Simulation summary

formula, system, theory, remark, result
W_Al at the coincidence-site-lattice interface between Al-terminated θ-CuAl2(001) and Ta-terminated WC-type TaN(0001), "substituting on the most open Al site, one solute atom per 1.08 nm², matched at 3:15 surface cells, rotated by 15°, TaN strained by 0.1% and -3.7%", r2SCAN meta-GGA, "not checked against measurements; an idealized interface, with no sites tried inside the TaN", E_seg relative to a substitutional site in bulk CuAl2 (negative if bound) -0.40 eV
Sn substituting for Al at the coincidence interface of Al-terminated θ-CuAl2(001) with two sheets of graphene, "one solute atom per 1.08 nm², matched at 3:20 surface cells, rotated by 15°, graphene strained by 3.5% and -0.4%", RPBE+D4, "not checked against measurements; an idealized interface, with no sites tried inside the graphene; its dispersion energy is unsure; its electronic state is unsure", "ΔE_seg for the lowest-energy segregation site, bulk CuAl2 substitutional reference (negative = attractive) -0.81 eV"
Zr substituting for Cu at the Σ5 (310)[001] symmetric tilt grain boundary in θ-CuAl2, one solute atom per 0.91 nm², RPBE, "not checked against measurements; a lower, rearranged form isn't counted; may depend strongly on the coverage", "ΔE_seg for the lowest-energy segregation site, bulk CuAl2 substitutional reference (negative = attractive) -1.08 eV"
W substituting for Al at the coincidence interface of Al-terminated θ-CuAl2(001) with O-terminated α-quartz SiO2(0001), "one solute atom per 1.08 nm², matched at 3:5 surface cells, rotated by 15°, SiO2 strained by 3.5% and -0.4%", RPBE, "not checked against measurements; an idealized interface, with no sites tried inside the SiO2; the partner has distorted", "ΔE_seg for the lowest-energy segregation site, bulk CuAl2 substitutional reference (negative = attractive) -0.21 eV"